DFT results

[r2SCAN's bands fitted to HSE06's (with spin-orbit coupling)] Ba2ZnAs2 (space group Ibam): Eg used (HSE06+SOC) = 1.14 eV